Computed values

According to r²SCAN with HSE06 band edges, a vacant lanthanum site (Va_{La}) in stillwellite-type lanthanum borogermanate [P3_1, trigonal] (under the most favorable growth conditions for the defect) (remark: further charges may be stable) has a formation energy with Fermi level at valence band top (charge +1) of 5.11 eV, a formation energy with Fermi level at valence band top (charge 0) of 6.55 eV, a formation energy with Fermi level at valence band top (charge -1) of 7.91 eV, a formation energy with Fermi level at valence band top (charge -2) of 9.42 eV and a formation energy with Fermi level at valence band top (charge -3) of 11.53 eV.
According to r²SCAN with HSE06 band edges, K on Ba's site in Ba2TmNbO6 [Fm-3m] (in the growth that favours it most) has a formation energy with Fermi level at valence band top (charge +1) of 0.98 eV, a formation energy with Fermi level at valence band top (charge 0) of 1.23 eV and a formation energy with Fermi level at valence band top (charge -1) of 1.85 eV.